| Compound | Theory | Remark | Result |
|---|---|---|---|
| RbDyS$_{2}$(0001)/hexagonal MoTe$_{2}$(0001) | r²SCAN+rVV10 | - | work of separation 0.218 J m⁻²; shortest interatomic distance across the interface 3.66 Å; interfacial dipole energy -2.17 eV |
| Al0.1875Ga0.8125N/GaN on Al0.1875Ga0.8125N(10−10) | HSE06 with spin–orbit coupling | this method failed a lab check: barrier for holes | E$_{v}$(Al$_{0.1875}$Ga$_{0.8125}$N) - E$_{v}$(GaN) -0.143 eV |